First-principles data

Q: What does r2SCAN+rVV10 give for Co_2 on TiN(111) capped by a full O layer in the would-be N positions, one third of it H-covered (most stable 3D or vertical isomer) (remark: an idealized termination)?
A: The shortest Co-Co distance within the cluster is 2.15 Å, the shortest distance to a surface O atom is 1.98 Å, the net Bader charge on the cluster is 0.53 e, the net Hirshfeld spin moment on the cluster is 4.6 μB and the adhesion energy against the free cluster frozen in this shape (positive if bound) is 2.15 eV.